Computed values

r²SCAN+rVV10 predicts that Ga-doped monoclinic ZrO2 (P21/c) with Ga on 12.5% of cation sites and charge-compensating vacancies on 3.12% of O sites (on a (111) polar-phase template at -2% epitaxial strain, in its own energetically favored orientation, one Zr28Ga4O62 quasirandom configuration) (remark: the monoclinic phase is strongly distorted) has a mean bond distance of Ga to its bonded neighbours of 1.924 Å.